Simulation summary

Si(100)-(2×1), with one H on each dimer atom, reaction Mo(MeCp)(CO)2(NO) → Mo(CO)2(NO)* + MeCp* (opening one of the surface's Si-Si bonds; Mo(MeCp)(CO)2(NO) = dicarbonyl(methylcyclopentadienyl)(nitrosyl)molybdenum), 1.18 nm² cell by rev-vdW-DF2//r2SCAN+rVV10 (remark: not checked against measurements) -> reaction energy (from the separated reactants to the adsorbed products) 1.75 eV
chlorine-functionalized SiO$_2$(101) in the α-cristobalite phase with 4.9 Cl per nm², reaction Cl* + BuSH → SBu* + HCl (BuSH = butanethiol), 1.63 nm² cell by optB88-vdW//r2SCAN+rVV10 (remark: not checked against measurements) -> reaction energy (from the separated reactants to the adsorbed products) -0.25 eV, reaction energy (from the separated reactants to the separated products) 0.12 eV, desorption energy of the gaseous product 0.37 eV
the reaction Co(iPr-amd)* → Co(CH3CH(CH2)NC(CH3)NCH(CH3)CH3)* + H* on Co/Si-terminated CoSi(100), iPr-amd: N,N'-diisopropylacetamidinate by rev-vdW-DF2 (remark: this method puts whole depositions too far uphill) -> reaction energy (each species adsorbed separately) 0.05 eV
MgSiO$_3$ in non-crystalline form, reaction Si-O + NH3 → Si-NH2 + H-O of one molecule with one Si-O bond, at one 1.56 Å bond picked for a low transition state and for a low product, with the attacked Si bonded to 4 O, and the leaving O to 1 Si and 1 Mg at an angle of 135° to the bond by r2SCAN+rVV10 (remark: this method missed its lab check on reaction energies; a learned potential made the glass; other bonds change too; the search is unsure in glasses with a metal; the attacked bond doesn't fully break) -> reaction energy (from the free gas and the empty glass, negative if favourable) -0.15 eV
the reaction SiH2CH3* → CH3* + SiH2* on Si-terminated NiSi2(111) by rev-vdW-DF2 (remark: not checked against measurements) -> reaction energy (each species adsorbed separately) -0.07 eV
amorphous SiCN:H with a hydrogen content of 39 at.% (simulation cell Si$_{36}$N$_{22}$C$_{28}$H$_{54}$), reaction Si-C + HF → Si-F + H-C of one molecule with one Si-C bond, at one 1.91 Å bond picked as typical, with the attacked Si bonded to 1 N and 3 C, and the leaving C to 4 Si at angles of 99°, 102° and 108° to the bond by PBE0-D3(BJ) on r2SCAN+rVV10 geometries (remark: the same calculation in r2SCAN+rVV10 missed its lab check on reaction energies; the glass is a bond-switching model) -> reaction energy (from the free gas and the empty glass, negative if favourable) -0.44 eV
the reaction Zn(Me-amd)* → Zn* + Me-amd* on Ir(111), Me-amd: N,N'-dimethylacetamidinate by optB88-vdW//rev-vdW-DF2 (remark: this method puts whole depositions too far uphill) -> reaction energy (each species adsorbed separately) -0.33 eV
adsorbate-free W(110), reaction MoOCl4 → MoOCl3* + Cl* (dissociative adsorption), 1.13 nm² cell by r2SCAN+rVV10 (remark: not checked against measurements) -> reaction energy (from the separated reactants to the product) -6.92 eV
clean copper (111) surface, reaction SiMe2(C2H4CF3)(NMe2) → SiMe2(C2H4CF3)* + NMe2* (SiMe2(C2H4CF3)(NMe2) = (dimethylamino)dimethyl(3,3,3-trifluoropropyl)silane), 0.88 nm² cell by optB88-vdW//r2SCAN+rVV10 (remark: not checked against measurements) -> reaction energy (from the separated reactants to the adsorbed products) -0.29 eV
bare NiSi(010), in the setting Pnma, whose b is the shortest axis, reaction SiMe3(NMe2) → SiMe3* + NMe2* (SiMe3(NMe2) = (dimethylamino)trimethylsilane), 1.13 nm² cell by optB88-vdW//r2SCAN+rVV10 (remark: not checked against measurements; the slab has a lower form) -> reaction energy (from the separated reactants to the adsorbed products) -1.17 eV
amorphous Si3N4 with 4.3 NH2 and 4.3 NH per nm², reaction [C2H2N3]* + Ru(tmm)(CO)3 → [C2H2N3]Ru(tmm)(CO)2* + CO (Ru(tmm)(CO)3 = tricarbonyl(trimethylenemethane)ruthenium) at a full inhibitor layer of 1,2,4-triazole (bound by triazole + NH2* → C2H2N3* + NH3; 3.4 per nm²), less one molecule per cell,, 1.16 nm² cell by rev-vdW-DF2//r2SCAN+rVV10 (remark: not checked against measurements; its edge-sharing tetrahedra may be unusually reactive; one patch of a glass that a learned potential made; the separated products may be too high; the slab has a lower form) -> reaction energy (from the separated reactants to the separated products) 0.47 eV
reaction Ru(PhEt)(chd)* → Ru(chd)* + PhEt* on Ru(0001), PhEt: ethylbenzene, chd: 1,3-cyclohexadiene by optB88-vdW//rev-vdW-DF2 (remark: this method puts whole depositions too far uphill) -> reaction energy (each species adsorbed separately) -2.44 eV
*CH$_3$CH → *CH$_3$C + *H on t-MoSi$_2$(112) (tetragonal phase, Si-terminated) by rev-vdW-DF2 (remark: not checked against measurements) -> reaction energy (each species adsorbed separately) -0.30 eV
dissociation of adsorbed CHCHCHCH(C)O into adsorbed CHCCHCH(C)O and H on Mo(111) by optB88-vdW//rev-vdW-DF2 (remark: not checked against measurements) -> reaction energy (each species adsorbed separately) 0.10 eV
clean cobalt (0001) surface, reaction [C4H7O]* + HfCl4 → Cl* + [C4H7O]HfCl3* at a full inhibitor layer of butanal (bound by butanal → C4H7O* + ½ H2; 6.1 per nm²), less one molecule per cell,, 1.47 nm² cell by optB88-vdW//r2SCAN+rVV10 (remark: not checked against measurements; the reference layer relaxed to a lower form) -> reaction energy (from the separated reactants to the adsorbed products) -0.98 eV
the reaction Co(CH3NC(CH2)NCH3)* → Co* + CH3NC(CH2)NCH3* on Si-terminated CoSi2(111) by optB88-vdW//rev-vdW-DF2 (remark: this method puts whole depositions too far uphill) -> reaction energy (each species adsorbed separately) -0.30 eV
amorphous InGaZnO4 with 6.9 OH per nm², reaction O-H* + MoO2Cl2 → O-MoOCl2(OH)*, 1.16 nm² cell by optB88-vdW//r2SCAN+rVV10 (remark: not checked against measurements; one patch of a glass that a learned potential made; the slab has a lower form) -> reaction energy (from the separated reactants to the adsorbed products, with the surface annealed) -1.51 eV
reaction Ti(N(CH3)2)4* + H* → Ti(N(CH3)2)3* + HN(CH3)2* on Si-terminated C54-TiSi2(111) by rev-vdW-DF2 (remark: this method puts whole depositions too far uphill) -> reaction energy (each species adsorbed separately) -0.19 eV
clean InP(110), reaction Bi (adatom) + P (top layer) → Bi (top layer) + P (adatom) (an adatom's exchange into the top layer), 1.47 nm² cell by rev-vdW-DF2//r2SCAN+rVV10 (remark: not checked against measurements) -> reaction energy 0.57 eV
Si0.5Ge0.5(100)-(2×1), with one F on each dimer atom, etch step (*Ge)(*Si)SiF2 + F(g) → (*Si)SiF3 + *Ge• (F• breaking the Si-Ge back bond, from the Si side; once the site has reacted with 1 F2), at a site where one Si atom starts bonded to F at 1.59, F at 1.59, Si at 2.34, Ge at 2.38 Å, 1.22 nm² cell by HSE06-D3(BJ)//r2SCAN+rVV10 with a CCSD(T) cluster correction (remark: not checked against measurements; its electronic state is in doubt; one random arrangement of the alloy) -> reaction energy (from the separated reactants to the product) -3.96 eV
surface decomposition of CH$_3$CH$_2$CH$_2$* to CH$_3$CH$_2$CH* + H* on the Al termination of RuAl(100) by optB88-vdW//rev-vdW-DF2 (remark: not checked against measurements) -> reaction energy (each species adsorbed separately) 0.72 eV
reaction Rh(EtCp)(chd)* → Rh(cyclo[C(CHCH3)CHCHCHCH])(chd)* + H* on Rh(111), chd: 1,3-cyclohexadiene by rev-vdW-DF2 (remark: this method puts whole depositions too far uphill) -> reaction energy (each species adsorbed separately) -2.14 eV
the reaction AlH(CH3)2Cl* → AlH(CH3)Cl* + CH3* on Al/Ni-terminated NiAl(110) by r2SCAN+rVV10//rev-vdW-DF2 (remark: this method puts whole depositions too far uphill) -> reaction energy (each species adsorbed separately) -0.94 eV
surface decomposition of SiHF* to SiF* + H* on the Si termination of NbSi$_2$(10-12) by rev-vdW-DF2 (remark: not checked against measurements; the surface itself rearranges) -> reaction energy (each species adsorbed separately) -0.37 eV